DFT-HSE06 gives Cs₂TlBiI₆ (space group R3̄, no. 148) a calculated energy band gap of 2.11 eV. DFT-HSE06 predicts that Sn₂SI₂ (space group C2/m, no. 12) has a calculated energy band gap of 2.36 eV. an optimally tuned hybrid with spin-orbit coupling predicts that Li2MgSnS4 (space group I-4) has a calculated energy band gap of 4.54 eV. DFT-HSE06 predicts that LaPS₄ (space group I4₁/acd, no. 142) has a calculated energy band gap of 3.54 eV.